First-principles data

rhombohedral NbWCo2 (R3m)
functional: r²SCAN
mean atomic volume: 14 A^3/atom